Calculated properties

Compound & Symmetry & System & Theory & Formation energy E$_{f}$ [eV] \\
\hline
FrZnAs & P6$_{3}$/mmc, hexagonal & neutral point defect As$_{Zn}$, 24-atom simulation cell, with respect to the elemental phases & r2SCAN+D3(BJ)-ATM & 1.14 \\
CePdSb$_{2}$ & P4/nmm, tetragonal & neutral point defect V$_{Sb}$ (4-fold site), 32-atom simulation cell, with respect to the elemental phases & DFT-r2SCAN & 2.22 \\
Hf$_{3}$AuCu$_{2}$Zn$_{3}$ & P31m, trigonal & neutral point defect V$_{Cu}$, 27-atom simulation cell, with respect to the elemental phases & PET-OMat-S (machine-learned potential) & 1.52 \\
Sr$_{3}$Ca$_{3}$As$_{4}$P$_{2}$ & P$\bar{6}$2m, hexagonal & neutral point defect V$_{Sr}$, 36-atom simulation cell, with respect to the elemental phases & DFT-PBEsol & 4.15 \\